Computed values

Within PBE0-D3(BJ)//ωB97X-D3(BJ), the gas-phase dissociative electron attachment e⁻ + Al(EtCp)Me → AlMe + EtCp⁻ (remark: not checked against measurements) is found to have a 0 K thermochemical threshold energy of 0.47 eV. Within ωB97M-V//ωB97X-D3(BJ), dissociative electron capture by gaseous TiF$_{3}$(OH) to give TiF$_{2}$(OH) + F⁻ (remark: not checked against measurements) is found to have a 0 K thermochemical threshold energy of 2.25 eV. the gas-phase dissociative electron attachment e⁻ + P(vinyl)3 → P(vinyl)2⁻ + C2H3 was studied in PBE0-D3(BJ)//ωB97X-D3(BJ) (remark: not checked against measurements), where its 0 K thermochemical threshold energy equals 1.70 eV. dissociative electron capture by gaseous CaCl$_{2}$ to give CaCl + Cl⁻ was studied in r2SCAN-D4//ωB97X-D3(BJ) (remark: not checked against measurements), where its 0 K thermochemical threshold energy equals 1.41 eV. Within B2GP-PLYP-D3(BJ)//ωB97X-D3(BJ), the gas-phase dissociative electron attachment e⁻ + SiI(OMe) → Si(OMe)⁻ + I (remark: not checked against measurements) is found to have a 0 K thermochemical threshold energy of 2.76 eV. the gas-phase dissociative electron attachment e⁻ + Ga(EtCp)Me2 → GaMe2 + EtCp⁻ was studied in ωB97M-V//ωB97X-D3(BJ) (remark: not checked against measurements), where its 0 K thermochemical threshold energy equals 1.22 eV. Within B2GP-PLYP-D3(BJ)//ωB97X-D3(BJ), the gas-phase dissociative ionization e⁻ + MoCp(NH2)2 → MoCp(NH2) + NH2⁺ + 2 e⁻ (remark: not checked against measurements; a ground state's spin is unsure) is found to have a 0 K thermochemical threshold energy of 14.18 eV. Within r2SCAN-D4//ωB97X-D3(BJ), the gas-phase electron-impact dissociative ionization e + Ir(CO)(PH$_{3}$) → Ir(CO)⁺ + PH$_{3}$ + 2e (remark: not checked against measurements) is found to have a 0 K thermochemical threshold energy of 10.57 eV. the gas-phase ion-pair formation e⁻ + SbH2(vinyl) → SbH2⁻ + C2H3⁺ + e⁻ was studied in ωB97M-V//ωB97X-D3(BJ) (remark: not checked against measurements), where its 0 K thermochemical threshold energy equals 9.86 eV. Within ωB97M-V//ωB97X-D3(BJ), the gas-phase dissociative ionization e⁻ + Hf(vinyl)Cl3 → Hf(vinyl)Cl2 + Cl⁺ + 2 e⁻ (remark: not checked against measurements) is found to have a 0 K thermochemical threshold energy of 18.23 eV. Within r2SCAN-D4//ωB97X-D3(BJ), the gas-phase dissociative electron attachment e⁻ + EtCp → C7H8 (SMILES CCC1=CC=C[C]1) + H⁻ (parent molecule: ethylcyclopentadienyl radical) (remark: not checked against measurements) is found to have a 0 K thermochemical threshold energy of 4.02 eV. Within r2SCAN-D4//ωB97X-D3(BJ), the gas-phase dissociative ionization e⁻ + tBuCHO → (CH3)2CCHO + CH3⁺ + 2 e⁻ (parent molecule: 2,2-dimethylpropanal) is found to have a 0 K thermochemical threshold energy of 12.85 eV. Within ωB97M-V//ωB97X-D3(BJ), H atom elimination from CF$_{3}$SH upon gas-phase electron capture to leave the CF$_{3}$S⁻ anion (parent molecule: trifluoromethanethiol) (remark: not checked against measurements) is found to have a 0 K thermochemical threshold energy of 0.53 eV. Within PBE0-D3(BJ)//ωB97X-D3(BJ), the gas-phase dissociative electron attachment e⁻ + Nb(NMe2) → Nb⁻ + NMe2 (remark: not checked against measurements; an atom's spin-orbit lowering may be too small) is found to have a 0 K thermochemical threshold energy of 2.88 eV. Within B2GP-PLYP-D3(BJ)//ωB97X-D3(BJ), the gas-phase electron-impact dissociative ionization e + RuCl(NH$_{2}$) → RuCl⁺ + NH$_{2}$ + 2e (remark: not checked against measurements) is found to have a 0 K thermochemical threshold energy of 11.23 eV. the gas-phase dissociative electron attachment e⁻ + BH(NMe2)2 → B(NMe2)2 + H⁻ was studied in B2GP-PLYP-D3(BJ)//ωB97X-D3(BJ) (remark: not checked against measurements), where its 0 K thermochemical threshold energy equals 3.92 eV. Within ωB97M-V//ωB97X-D3(BJ), the gas-phase ion-pair dissociation e⁻ + NCl$_{2}$Br → NCl$_{2}$⁺ + Br⁻ + e⁻ (remark: not checked against measurements) is found to have a 0 K thermochemical threshold energy of 7.73 eV. Within CCSD(T)//ωB97X-D3(BJ), the gas-phase dissociative electron attachment e⁻ + SnHBr2 → SnBr2 + H⁻ (remark: not checked against measurements) is found to have a 0 K thermochemical threshold energy of 0.34 eV. Within r2SCAN-D4//ωB97X-D3(BJ), the gas-phase dissociative electron attachment e⁻ + HfCl2(OiPr) → HfCl(OiPr) + Cl⁻ (remark: not checked against measurements; the spin-orbit correction may lower a closed shell slightly too much) is found to have a 0 K thermochemical threshold energy of 1.87 eV. the gas-phase dissociative ionization e⁻ + AlH3(thf) → AlH3 + THF⁺ + 2 e⁻ (thf: tetrahydrofuran) was studied in r2SCAN-D4//ωB97X-D3(BJ) (remark: not checked against measurements), where its 0 K thermochemical threshold energy equals 10.00 eV. Within PBE0-D3(BJ)//ωB97X-D3(BJ), the gas-phase dissociative ionization e⁻ + PtMe3(OH) → PtMe3 + OH⁺ + 2 e⁻ (remark: not checked against measurements) is found to have a 0 K thermochemical threshold energy of 15.94 eV. the gas-phase ion-pair dissociation e⁻ + GaCl(AsH$_{3}$) → Ga(AsH$_{3}$)⁺ + Cl⁻ + e⁻ was studied in B2GP-PLYP-D3(BJ)//ωB97X-D3(BJ) (remark: not checked against measurements), where its 0 K thermochemical threshold energy equals 6.53 eV. the gas-phase ion-pair dissociation e⁻ + AlBr$_{3}$ → AlBr$_{2}$⁺ + Br⁻ + e⁻ was studied in r2SCAN-D4//ωB97X-D3(BJ) (remark: not checked against measurements), where its 0 K thermochemical threshold energy equals 8.48 eV. the gas-phase dissociative electron attachment e⁻ + HfMe2 → HfMe⁻ + CH3 was studied in PBE0-D3(BJ)//ωB97X-D3(BJ) (remark: not checked against measurements; the spin-orbit correction may lower a closed shell slightly too much), where its 0 K thermochemical threshold energy equals 2.85 eV. the gas-phase dissociative ionization e⁻ + In(MeCp)Me2 → InMe2⁺ + MeCp + 2 e⁻ was studied in ωB97M-V//ωB97X-D3(BJ) (remark: not checked against measurements), where its 0 K thermochemical threshold energy equals 8.32 eV. Within r2SCAN-D4//ωB97X-D3(BJ), the gas-phase ion-pair dissociation e⁻ + CHFBrI → CHBrI⁺ + F⁻ + e⁻ (remark: not checked against measurements) is found to have a 0 K thermochemical threshold energy of 9.06 eV. Within r2SCAN-D4//ωB97X-D3(BJ), the gas-phase dissociative electron attachment e⁻ + AlMe2(OH) → AlMe(OH) + CH3⁻ (remark: not checked against measurements) is found to have a 0 K thermochemical threshold energy of 3.36 eV. Within ωB97M-V//ωB97X-D3(BJ), the gas-phase EI fragmentation TaCl$_{5}$(CO) + e⁻ → [TaCl$_{4}$(CO)]⁺ + Cl + 2e⁻ (remark: not checked against measurements) is found to have a 0 K thermochemical threshold energy of 10.76 eV. the gas-phase EI fragmentation YH$_{3}$ + e⁻ → [YH$_{2}$]⁺ + H + 2e⁻ was studied in B2GP-PLYP-D3(BJ)//ωB97X-D3(BJ) (remark: not checked against measurements), where its 0 K thermochemical threshold energy equals 9.16 eV. Within ωB97M-V//ωB97X-D3(BJ), the gas-phase ion-pair dissociation e⁻ + SiCl$_{2}$(OH) → SiCl(OH)⁺ + Cl⁻ + e⁻ (remark: not checked against measurements) is found to have a 0 K thermochemical threshold energy of 8.42 eV. Within B2GP-PLYP-D3(BJ)//ωB97X-D3(BJ), the gas-phase dissociative ionization e⁻ + IrCp(PH3) → Ir(PH3)⁺ + Cp + 2 e⁻ (remark: not checked against measurements) is found to have a 0 K thermochemical threshold energy of 10.79 eV. the process GaH$_{3}$(CO)(g) + e⁻ → GaH$_{2}$(CO)(g) + H⁺(g) + 2e⁻ was studied in ωB97M-V//ωB97X-D3(BJ) (remark: not checked against measurements), where its 0 K thermochemical threshold energy equals 16.72 eV.